## amorphous Al2O3 with 7.2 OH per nm², reaction O-H* + MoCl5 → O-MoCl4* + HCl at a full inhibitor layer of butylsilane (bound by SiH3(nBu) + H* → SiC4H11* + H2; 2.7 per nm²), 1.11 nm² cell
r2SCAN+rVV10 results
remark: an unconfirmed saddle; one patch of a glass that a learned potential made; the slab has a lower form
reacting H-Cl distance at the transition state: 1.47 angstrom
reacting Mo-O distance at the transition state: 2.03 angstrom
reacting O-H distance at the transition state: 1.34 angstrom
reacting Mo-Cl distance at the transition state: 2.63 angstrom

## amorphous SiO2 surface bearing 4.1 OH groups per nm², reaction [C4H10O2Si]H* + HfCl4 → [C4H10O2Si]HfCl3* + HCl at a full inhibitor layer of butyltrihydroxysilane (bound by Si(nBu)(OH)3 + H* → SiC4H11O2* + H2O; 2.8 per nm²), less one molecule per cell,, 1.45 nm² periodic slab model
r2SCAN+rVV10 results
remark: one patch of a glass that a learned potential made; the slab has a lower form
reacting H-Cl distance at the transition state: 1.39 angstrom
reacting Hf-O distance at the transition state: 2.07 angstrom
reacting O-H distance at the transition state: 1.48 angstrom
reacting Hf-Cl distance at the transition state: 2.76 angstrom